crystal; case; method; remark; distance between the attacked Si and the attacking H of the molecule [angstrom]
organosilicate glass (SiCOH) with one methyl group to each Si (modelled as Si22C22O33H66); reaction Si-CH3 + H2 → Si-H + CH4 of one molecule with one Si-CH3 bond, at one 1.85 Å bond picked for a low transition state, with the attacked Si bonded to 2 O and 2 C, and the leaving C to 3 H and 1 Si at angles of 111°, 111° and 113° to the bond, in the product; r2SCAN+rVV10; the glass is a bond-switching model; 1.48
fluorosilicate glass (SiOF) with 7% F (modelled as Si36F8O68); reaction Si-F + H2 → Si-H + HF of one molecule with one Si-F bond, at one 1.59 Å bond picked for a low transition state, with the attacked Si bonded to F at 1.59, O at 1.61, O at 1.61 and O at 1.61 Å, and the leaving F to 1 Si, in the product; r2SCAN+rVV10; the glass is a bond-switching model; 1.47